First-principles data

Crystal; Symmetry; Case; Functional; Remark; Result; observed
InTe; No. 160; nanosheet, number of layers: 1; PBE+D3(BJ); -; conduction band minimum below the vacuum level 3.9 eV; -
(110) B3 ZnO surface; -; t_film = 11.5 Å; PW91; -; conduction band minimum below the vacuum level 5.0 eV; ZnO (P63mc): electron affinity 4.3 eV (quoted as conduction band energy)
Sc2Te3; No. 166; nanosheet, number of layers: 1; PBE+D3(BJ); -; ΔEf -1.1 eV/atom; -
SnZnS2; -; In substituting for Sn in a sheet, 11.1% In; WC; doubtful; E_vac − E_VBM 5.6 eV; -
W2S3Se; No. 187; Sb on the S site (site 3 of 3), substitution level 1/18; PBE; doubtful: it includes the strain energy of another functional's geometry; ΔE_sub 2.8 eV; -
CoAuAgGa; P4mm; (110) surface, 8.2 Å film; PBEsol; -; work function Φ 4.8 eV; -
SnCdS3; No. 148; -; PBEsol; doubtful: the gap is so narrow that the bands may be inverted; hole effective mass mh* harmonically averaged over directions 0.790 m_e; -
(010) WTa surface; No. 65; t_film = 9.2 Å; WC; -; DOS near EF (about ±0.2 eV) 0.829 states/eV per atom; -
GaAlO3; R3c; -; PBE; -; "orientationally averaged electronic relative permittivity εr,∞ 3.836; directionally averaged long-wavelength refractive index 1.958; optical anisotropy Δn (ne − no) -0.028"; -
Bi2Cu3; No. 164; nanosheet, 3-layer stack; WC; doubtful; DOS near EF (about ±0.2 eV) 0.412 states/eV per atom; -
PdPtSe2S2; No. 2; Br on the Se site (next to 2 Pt and 1 Se), 25% Br-doped; WC; -; "theoretical largest gap near EF 0.246 eV; theoretical highest occupied to lowest unoccupied eigenvalue gap 0.000 eV"; -
(110) zinc blende SnGe surface; -; 10.8-Å-thick slab passivated with hydrogen; r2SCAN; -; surface formation energy with respect to the bulk and H2 molecules 0.443 J m-2; -
wurtzite HgTe; P63mc; (10-10) surface, 12.0 Å film; r2SCAN+D4; doubtful: it includes the strain energy of another functional's geometry; surface formation energy 0.2 J m-2; -
MoSeTe; P-3m1; neutral Te vacancy, 24-atom cell, from the pure elements; LDA; doubtful: it includes the strain energy of another functional's geometry; defect formation enthalpy ΔHf 2.7 eV; -
Sn4Se7S; P1; -; PBE0; -; theoretical energy gap 2.7 eV; -
(100) CuLaSrO4 surface; No. 107; t_film = 3.8 Å; SevenNet-l3i5 (machine-learned potential); -; surface formation energy 0.8 J m-2; -